Calculated properties

Formula; Space group; System; Theory; E_vac − E_VBM [eV]
rhombohedral ordered InP₀.₂₅Sb₀.₇₅; R3m; (11-20) slab, 11.2 Å slab; rev-vdW-DF2; 4.8
rhombohedral ordered Ca₂NBr₀.₅I₀.₅; R-3m; (11-20) slab, 3.7 Å slab; HISS+SOC; 3.9